Relaxed structures from a DFT study of interstitial Na at the 90° Shockley partial in Ge (Fd-3m)

They can include metastable forms and reference structures, such as a clean host or a free molecule. Learned potentials proposed many of the starting structures, and made any amorphous part.

The defect in the dipole's cell (Ge576Na, charge +1), relaxed in r2SCAN:
577
Lattice="19.6782 -19.7375 0.0104 21.9969 19.7375 -0.0297 0 0 16.0607" pbc="T T T"
Ge 20.538 -16.854 0.036
Ge 22.813 -16.012 0.02
Ge 15.737 -13.555 0.011
Ge 22.705 -13.554 0.011
Ge 18.06 -12.731 0.017
Ge 24.983 -12.69 0.007
Ge 11.008 -10.293 0.014
Ge 18.024 -10.264 0.009
Ge 24.95 -10.249 0.003
Ge 20.347 -9.446 0.007
Ge 20.374 -6.984 0.008
Ge 27.264 -6.996 -0.005
Ge 15.732 -6.158 0.001
Ge 22.699 -6.162 0.004
Ge 29.571 -6.199 0.018
Ge 8.612 -6.144 0.008
Ge 29.598 -3.755 0.027
Ge 36.323 -3.798 -0.013
Ge 15.834 -3.688 0.002
Ge 22.801 -3.701 0.004
Ge 3.833 -2.879 0.022
Ge 18.206 -2.878 0.001
Ge 25.132 -2.878 -0.005
Ge 18.52 -0.426 0.009
Ge 35.967 0.3 0.021
Ge 1.144 0.416 0.045
Ge 20.854 0.419 -0.011
Ge 7.679 2.917 -0.005
Ge 21.15 2.871 0.001
Ge 14.36 3.019 0.016
Ge 30.612 3.587 0.036
Ge 23.497 3.703 -0.001
Ge 37.85 3.716 0.004
Ge 16.662 3.765 0.003
Ge 30.646 6.09 0.013
Ge 16.721 6.201 0.006
Ge 23.607 6.164 -0.001
Ge 32.994 6.938 -0.013
Ge 19.026 7.007 -0.002
Ge 25.949 6.975 0
Ge 25.981 9.444 -0.002
Ge 12.159 9.455 -0.014
Ge 19.047 9.454 0.002
Ge 14.459 10.251 0.023
Ge 21.349 10.282 -0.007
Ge 28.314 10.26 0.009
Ge 21.315 12.739 -0.008
Ge 28.29 12.738 -0.005
Ge 16.718 13.504 -0.012
Ge 23.62 13.561 -0.009
Ge 23.528 16.02 -0.007
Ge 18.895 16.837 -0.015
Ge 3.508 -0.415 0.085
Ge 7.954 0.449 0.072
Ge 35.5 2.822 0.073
Ge 14.43 12.682 0.058
Ge 31.91 -3.005 0.158
Ge 13.927 0.642 0.274
Ge 32.437 -0.659 0.692
Ge 11.607 0.649 1.304
Ge 34.71 -0.681 1.819
Ge 11.047 3.001 1.84
Ge 12.198 -6.081 1.942
Ge 12.234 -3.576 1.874
Ge 24.335 0.407 1.937
Ge 8.72 7.065 1.937
Ge 17.06 -16.854 2.03
Ge 19.351 -16.008 2.029
Ge 19.243 -13.552 2.02
Ge 26.129 -13.527 2
Ge 14.507 -12.789 2.02
Ge 21.545 -12.727 2.015
Ge 14.503 -10.292 2.009
Ge 21.506 -10.271 2.011
Ge 28.376 -10.252 1.983
Ge 16.843 -9.46 2.019
Ge 30.689 -9.502 2.002
Ge 9.837 -9.435 2.024
Ge 23.809 -9.438 2.012
Ge 30.675 -7.086 2.009
Ge 16.875 -6.98 2.021
Ge 23.832 -6.987 2.011
Ge 9.844 -6.925 2.011
Ge 19.22 -6.168 2.017
Ge 26.142 -6.171 2.004
Ge 5.036 -3.689 2.036
Ge 19.325 -3.701 2.02
Ge 26.229 -3.717 2.006
Ge 35.21 -3.058 2.024
Ge 21.674 -2.874 2.009
Ge 28.541 -2.916 2.043
Ge 7.357 -2.827 2.044
Ge 14.679 -2.816 1.986
Ge 28.786 -0.453 1.961
Ge 21.963 -0.419 1.99
Ge 17.492 0.424 2.038
Ge 39.369 0.42 1.991
Ge 4.28 2.886 2.021
Ge 17.719 2.881 2.015
Ge 24.654 2.86 1.994
Ge 27.048 3.646 1.989
Ge 34.143 3.555 2.039
Ge 20.04 3.706 2.01
Ge 6.521 3.77 1.982
Ge 13.275 3.897 1.997
Ge 27.125 6.127 1.996
Ge 34.157 6.073 1.995
Ge 20.145 6.163 2.006
Ge 13.301 6.302 2.011
Ge 29.487 6.922 2.037
Ge 15.61 7.033 2.014
Ge 22.464 6.995 2.004
Ge 29.506 9.427 2.014
Ge 15.611 9.459 2.026
Ge 22.498 9.457 2.004
Ge 17.903 10.278 2.009
Ge 24.82 10.279 2.002
Ge 17.864 12.722 2.009
Ge 24.796 12.745 2.002
Ge 20.15 13.555 2.001
Ge 27.116 13.579 2.003
Ge 20.051 16.006 1.994
Ge 22.331 16.844 1.994
Ge 22.018 19.306 2.006
Ge 32.962 -6.3 2.104
Ge 15.179 -0.385 2.084
Ge 4.678 0.434 2.092
Ge 31.689 2.76 2.115
Ge 32.941 -3.882 2.166
Ge 7.09 -0.356 2.198
Ge 31.074 0.354 2.425
Ge 11.743 -0.357 3.607
Ge 11.132 -2.765 3.909
Ge 38.174 -0.445 3.937
Ge 27.652 0.38 3.943
Ge 35.761 0.353 3.852
Ge 9.894 3.853 3.862
Ge 9.876 6.276 3.921
Ge 20.523 -16.851 4.033
Ge 22.8 -16.008 4.032
Ge 15.73 -13.58 4.02
Ge 22.696 -13.558 4.023
Ge 18.051 -12.747 4.023
Ge 24.983 -12.727 4.017
Ge 11.005 -10.296 4.028
Ge 18.023 -10.281 4.02
Ge 24.94 -10.284 4.015
Ge 20.345 -9.459 4.019
Ge 27.232 -9.468 3.998
Ge 13.334 -9.425 4.008
Ge 20.376 -6.997 4.018
Ge 27.23 -7.041 4.01
Ge 13.351 -6.921 3.984
Ge 29.54 -6.312 4.013
Ge 22.695 -6.166 4.016
Ge 8.682 -6.054 4.029
Ge 15.714 -6.129 4.026
Ge 29.563 -3.907 4.026
Ge 22.796 -3.709 4.013
Ge 15.788 -3.647 4.034
Ge 8.672 -3.533 4.023
Ge 3.801 -2.888 4.032
Ge 18.183 -2.862 4.029
Ge 25.118 -2.886 4.009
Ge 3.479 -0.425 4.038
Ge 25.34 -0.429 3.986
Ge 1.152 0.425 4.013
Ge 20.871 0.417 4.033
Ge 28.153 2.812 4.037
Ge 35.49 2.824 3.986
Ge 14.296 2.908 3.981
Ge 21.163 2.872 4.014
Ge 7.63 3.016 4.016
Ge 16.608 3.711 4.018
Ge 23.511 3.7 4.002
Ge 37.812 3.689 3.989
Ge 16.699 6.164 4.02
Ge 23.619 6.167 4.006
Ge 32.991 6.933 4.014
Ge 19.008 6.982 4.012
Ge 25.964 6.981 4.001
Ge 12.162 7.069 4.015
Ge 19.037 9.433 4.011
Ge 12.152 9.487 4.022
Ge 26 9.46 4.004
Ge 14.466 10.238 4.043
Ge 21.338 10.27 4.012
Ge 28.338 10.296 4.012
Ge 21.305 12.728 4.009
Ge 28.338 12.792 4.005
Ge 16.717 13.512 4.03
Ge 23.607 13.552 4.006
Ge 23.504 16.009 4.001
Ge 18.897 16.842 4
Ge 36.334 -3.785 4.056
Ge 18.499 -0.409 4.086
Ge 14.036 0.446 4.063
Ge 30.639 6.083 4.08
Ge 14.446 12.658 4.078
Ge 31.792 -3.011 4.183
Ge 30.597 3.578 4.152
Ge 8.053 0.627 4.302
Ge 31.226 -0.659 4.719
Ge 10.363 0.639 5.342
Ge 28.907 -0.65 5.75
Ge 39.349 0.41 5.942
Ge 10.927 2.98 5.87
Ge 17.023 -16.864 6.028
Ge 19.326 -16.026 6.035
Ge 19.228 -13.566 6.033
Ge 26.127 -13.511 6.038
Ge 14.552 -12.736 6.024
Ge 21.533 -12.741 6.031
Ge 14.527 -10.258 6.012
Ge 21.494 -10.284 6.029
Ge 28.385 -10.26 6
Ge 23.797 -9.458 6.022
Ge 30.684 -9.465 6.037
Ge 9.833 -9.437 6.035
Ge 16.861 -9.444 6.024
Ge 16.891 -6.975 6.021
Ge 23.813 -7.011 6.024
Ge 30.675 -7.045 6.045
Ge 9.843 -6.933 6.033
Ge 19.232 -6.166 6.024
Ge 26.118 -6.207 6.017
Ge 12.192 -6.089 6.008
Ge 26.174 -3.771 6.02
Ge 5.017 -3.711 6.028
Ge 19.34 -3.704 6.023
Ge 12.222 -3.586 5.984
Ge 28.477 -3.028 6.007
Ge 21.687 -2.874 6.022
Ge 35.163 -2.928 6.033
Ge 7.319 -2.824 6.02
Ge 34.884 -0.459 5.964
Ge 21.98 -0.421 6.034
Ge 24.313 0.423 6.015
Ge 4.278 2.899 6.027
Ge 17.705 2.874 6.028
Ge 24.628 2.876 6.021
Ge 13.237 3.741 5.998
Ge 20.036 3.698 6.019
Ge 26.999 3.688 6.02
Ge 34.306 3.67 6.02
Ge 6.527 3.793 6.042
Ge 34.229 6.147 6.012
Ge 13.269 6.186 6.006
Ge 20.142 6.16 6.02
Ge 27.105 6.157 6.021
Ge 8.736 7.045 5.955
Ge 15.575 6.987 6.029
Ge 22.466 6.985 6.015
Ge 15.594 9.426 6.046
Ge 22.498 9.447 6.016
Ge 29.495 9.454 6.028
Ge 17.896 10.241 6.021
Ge 24.819 10.266 6.014
Ge 17.871 12.681 6.019
Ge 24.789 12.733 6.011
Ge 20.147 13.554 6.015
Ge 27.107 13.56 6.011
Ge 20.057 16.012 6.011
Ge 22.338 16.85 6.009
Ge 22.038 19.317 5.983
Ge 32.974 -6.274 6.089
Ge 32.947 -3.852 6.141
Ge 14.633 -2.814 6.067
Ge 6.806 -0.386 6.13
Ge 4.503 0.432 6.068
Ge 17.32 0.43 6.095
Ge 31.984 2.799 6.136
Ge 29.459 6.966 6.051
Ge 14.895 -0.346 6.202
Ge 32.603 0.385 6.427
Ge 10.232 -0.39 7.62
Ge 10.853 -2.803 7.916
Ge 27.94 0.342 7.85
Ge 36.041 0.386 7.923
Ge 9.896 3.841 7.91
Ge 20.515 -16.855 8.04
Ge 22.795 -16.016 8.041
Ge 15.739 -13.557 8.036
Ge 22.701 -13.558 8.037
Ge 18.058 -12.732 8.04
Ge 24.979 -12.693 8.036
Ge 11.005 -10.286 8.042
Ge 18.024 -10.265 8.038
Ge 24.948 -10.251 8.033
Ge 13.344 -9.449 8.021
Ge 20.346 -9.447 8.036
Ge 27.25 -9.436 8.008
Ge 13.377 -6.962 7.999
Ge 20.374 -6.985 8.037
Ge 27.264 -6.997 8.025
Ge 15.732 -6.157 8.031
Ge 22.698 -6.163 8.033
Ge 29.571 -6.199 8.047
Ge 8.612 -6.143 8.039
Ge 36.323 -3.807 8.008
Ge 8.53 -3.667 8.028
Ge 15.834 -3.688 8.032
Ge 22.801 -3.701 8.034
Ge 18.206 -2.878 8.031
Ge 25.132 -2.878 8.025
Ge 18.52 -0.425 8.039
Ge 25.514 -0.434 7.958
Ge 38.342 -0.439 7.985
Ge 20.853 0.419 8.02
Ge 28.198 2.81 7.983
Ge 35.53 2.824 8.016
Ge 7.681 2.917 8.023
Ge 21.15 2.871 8.032
Ge 14.36 3.019 8.047
Ge 23.496 3.703 8.03
Ge 37.831 3.715 8.016
Ge 16.662 3.765 8.034
Ge 30.645 6.092 8.041
Ge 16.722 6.2 8.037
Ge 23.607 6.165 8.029
Ge 9.868 6.262 7.964
Ge 32.99 6.948 8.009
Ge 12.166 7.035 8.008
Ge 19.027 7.005 8.03
Ge 25.948 6.975 8.031
Ge 25.981 9.444 8.028
Ge 12.159 9.455 8.016
Ge 19.047 9.452 8.033
Ge 21.35 10.282 8.024
Ge 28.313 10.261 8.039
Ge 21.314 12.739 8.023
Ge 28.29 12.739 8.026
Ge 16.719 13.497 8.014
Ge 23.619 13.564 8.02
Ge 23.524 16.024 8.017
Ge 18.892 16.831 8.016
Ge 29.598 -3.755 8.055
Ge 3.83 -2.878 8.051
Ge 3.497 -0.415 8.112
Ge 1.131 0.415 8.061
Ge 7.954 0.449 8.101
Ge 30.606 3.589 8.06
Ge 14.458 10.251 8.053
Ge 14.43 12.683 8.087
Ge 31.908 -3 8.181
Ge 13.927 0.642 8.305
Ge 32.447 -0.654 8.695
Ge 11.607 0.649 9.334
Ge 34.761 -0.671 9.7
Ge 12.234 -3.576 9.905
Ge 11.047 3.001 9.87
Ge 17.063 -16.849 10.032
Ge 19.354 -16.006 10.045
Ge 19.244 -13.55 10.043
Ge 26.13 -13.526 10.027
Ge 14.506 -12.784 10.039
Ge 21.547 -12.726 10.042
Ge 14.502 -10.288 10.037
Ge 21.507 -10.269 10.04
Ge 28.377 -10.25 10.012
Ge 16.843 -9.458 10.047
Ge 30.69 -9.499 10.032
Ge 23.81 -9.437 10.042
Ge 30.678 -7.082 10.039
Ge 23.833 -6.986 10.04
Ge 9.844 -6.925 10.042
Ge 19.22 -6.167 10.046
Ge 26.142 -6.17 10.033
Ge 12.198 -6.081 9.973
Ge 26.23 -3.717 10.036
Ge 35.214 -3.045 10.035
Ge 21.674 -2.874 10.039
Ge 14.679 -2.816 10.017
Ge 28.796 -0.453 9.99
Ge 21.963 -0.419 10.02
Ge 24.335 0.407 9.967
Ge 39.37 0.424 10.011
Ge 4.28 2.887 10.037
Ge 17.719 2.881 10.046
Ge 24.653 2.86 10.024
Ge 27.048 3.646 10.018
Ge 34.127 3.564 9.962
Ge 20.04 3.706 10.041
Ge 6.522 3.77 10.007
Ge 13.275 3.897 10.027
Ge 27.125 6.127 10.026
Ge 34.154 6.08 10.013
Ge 20.145 6.163 10.038
Ge 13.301 6.302 10.041
Ge 15.61 7.033 10.045
Ge 22.464 6.995 10.036
Ge 8.721 7.067 9.966
Ge 29.506 9.427 10.044
Ge 22.498 9.457 10.035
Ge 17.903 10.278 10.04
Ge 24.82 10.279 10.032
Ge 17.864 12.722 10.038
Ge 24.796 12.746 10.03
Ge 20.15 13.555 10.032
Ge 27.116 13.58 10.033
Ge 20.051 16.007 10.022
Ge 22.331 16.845 10.023
Ge 22.018 19.308 10.032
Ge 9.837 -9.436 10.055
Ge 16.875 -6.979 10.051
Ge 32.965 -6.29 10.132
Ge 5.036 -3.689 10.064
Ge 19.325 -3.7 10.05
Ge 28.542 -2.916 10.072
Ge 7.357 -2.827 10.073
Ge 15.178 -0.385 10.115
Ge 4.677 0.435 10.115
Ge 17.492 0.424 10.069
Ge 31.684 2.76 10.136
Ge 29.487 6.922 10.067
Ge 15.611 9.46 10.056
Ge 32.944 -3.868 10.192
Ge 7.09 -0.356 10.226
Ge 31.091 0.35 10.446
Ge 11.743 -0.357 11.637
Ge 35.677 0.311 11.795
Ge 11.132 -2.765 11.94
Ge 35.44 2.862 11.915
Ge 9.892 3.853 11.891
Ge 20.548 -16.849 12.037
Ge 15.731 -13.559 12.045
Ge 22.701 -13.553 12.05
Ge 18.058 -12.741 12.046
Ge 24.987 -12.725 12.045
Ge 18.025 -10.274 12.049
Ge 24.942 -10.282 12.044
Ge 20.348 -9.455 12.048
Ge 27.234 -9.466 12.027
Ge 13.334 -9.426 12.038
Ge 20.376 -6.994 12.048
Ge 27.231 -7.04 12.039
Ge 13.351 -6.921 12.015
Ge 29.541 -6.312 12.043
Ge 22.696 -6.165 12.046
Ge 22.797 -3.708 12.042
Ge 25.119 -2.885 12.038
Ge 25.341 -0.428 12.014
Ge 38.171 -0.437 11.956
Ge 1.162 0.425 12.033
Ge 27.655 0.38 11.968
Ge 14.296 2.908 12.012
Ge 21.163 2.871 12.045
Ge 7.627 3.016 12.043
Ge 16.607 3.711 12.048
Ge 23.512 3.7 12.033
Ge 37.836 3.715 11.988
Ge 23.62 6.167 12.036
Ge 9.876 6.276 11.951
Ge 32.993 6.925 12.042
Ge 19.008 6.983 12.044
Ge 25.964 6.98 12.031
Ge 12.163 7.07 12.045
Ge 19.036 9.435 12.043
Ge 26.001 9.46 12.034
Ge 21.338 10.27 12.043
Ge 28.339 10.295 12.043
Ge 21.305 12.728 12.039
Ge 28.338 12.792 12.035
Ge 23.609 13.55 12.035
Ge 23.508 16.007 12.026
Ge 18.901 16.847 12.033
Ge 22.82 -16.003 12.054
Ge 11.006 -10.301 12.058
Ge 8.682 -6.055 12.061
Ge 15.714 -6.129 12.056
Ge 29.563 -3.907 12.056
Ge 36.334 -3.775 12.073
Ge 15.788 -3.647 12.064
Ge 8.672 -3.534 12.054
Ge 3.803 -2.889 12.061
Ge 18.183 -2.862 12.059
Ge 3.487 -0.425 12.066
Ge 18.5 -0.409 12.116
Ge 14.036 0.446 12.094
Ge 20.872 0.417 12.064
Ge 28.155 2.811 12.066
Ge 30.64 6.08 12.11
Ge 16.699 6.165 12.051
Ge 12.153 9.488 12.052
Ge 14.466 10.242 12.072
Ge 14.446 12.663 12.106
Ge 16.717 13.519 12.056
Ge 31.792 -3.011 12.213
Ge 30.6 3.575 12.179
Ge 8.053 0.628 12.33
Ge 31.221 -0.661 12.749
Ge 10.363 0.639 13.372
Ge 28.904 -0.65 13.779
Na 36.852 1.641 13.928
Ge 10.925 2.981 13.9
Ge 14.528 -10.257 14.043
Ge 28.385 -10.26 14.03
Ge 26.121 -6.204 14.047
Ge 12.192 -6.09 14.039
Ge 12.222 -3.587 14.015
Ge 28.478 -3.028 14.037
Ge 7.319 -2.824 14.05
Ge 34.843 -0.491 14.002
Ge 24.314 0.423 14.044
Ge 39.425 0.416 13.973
Ge 13.235 3.742 14.028
Ge 20.036 3.698 14.049
Ge 34.233 6.143 14.045
Ge 13.269 6.187 14.036
Ge 8.737 7.045 13.986
Ge 22.466 6.984 14.046
Ge 22.498 9.447 14.047
Ge 24.82 10.265 14.044
Ge 17.868 12.69 14.049
Ge 24.79 12.732 14.041
Ge 20.147 13.554 14.045
Ge 27.108 13.56 14.042
Ge 20.058 16.014 14.043
Ge 22.347 16.834 14.04
Ge 22.089 19.302 14.017
Ge 17.171 -16.778 14.056
Ge 19.449 -15.973 14.064
Ge 19.247 -13.526 14.063
Ge 26.128 -13.51 14.069
Ge 14.554 -12.736 14.057
Ge 21.553 -12.721 14.062
Ge 21.502 -10.269 14.06
Ge 23.805 -9.45 14.052
Ge 30.684 -9.466 14.068
Ge 9.835 -9.442 14.066
Ge 16.862 -9.444 14.055
Ge 16.891 -6.975 14.052
Ge 23.817 -7.005 14.055
Ge 30.673 -7.047 14.076
Ge 9.844 -6.937 14.064
Ge 32.972 -6.278 14.12
Ge 19.233 -6.165 14.054
Ge 26.176 -3.769 14.051
Ge 5.018 -3.712 14.059
Ge 19.34 -3.704 14.054
Ge 21.687 -2.874 14.052
Ge 35.16 -2.949 14.062
Ge 14.633 -2.814 14.097
Ge 21.981 -0.421 14.064
Ge 4.507 0.433 14.099
Ge 17.32 0.429 14.126
Ge 4.281 2.9 14.058
Ge 17.705 2.873 14.059
Ge 24.63 2.875 14.052
Ge 27.002 3.687 14.051
Ge 34.307 3.661 14.054
Ge 6.53 3.793 14.073
Ge 20.142 6.16 14.05
Ge 27.107 6.156 14.051
Ge 15.575 6.988 14.059
Ge 29.461 6.964 14.082
Ge 15.594 9.428 14.076
Ge 29.496 9.452 14.059
Ge 17.895 10.247 14.051
Ge 32.939 -3.858 14.173
Ge 6.809 -0.385 14.16
Ge 14.895 -0.346 14.233
Ge 31.982 2.795 14.169
Ge 32.582 0.378 14.477
Ge 10.232 -0.39 15.65
Ge 10.852 -2.803 15.946
Ge 27.938 0.342 15.88
Ge 9.895 3.841 15.941
Ge 27.251 -9.435 16.039
Ge 13.378 -6.963 16.03
Ge 25.512 -0.434 15.988
Ge 38.336 -0.429 16.02
Ge 28.201 2.81 16.016
Ge 9.868 6.262 15.995
Ge 12.167 7.035 16.039
Ge 13.344 -9.452 16.054
Ge 8.53 -3.668 16.059
